| Formula | Method | d(Pd-P) to the leaving ligand in the reactant [Å] | Total Wiberg-Mayer bond order to the leaving ligand | Inverse compliance constant of the breaking bond [N/m] | Bader charge of the leaving ligand in the reactant [e] | De to unrelaxed fragments [kJ/mol] |
|---|---|---|---|---|---|---|
| the gas-phase reaction Pd(PF3)2 → Pd(PF3) + PF3 | PBE0-D3(BJ) | 2.209 | 0.67 | 163 | 0.06 | 142 |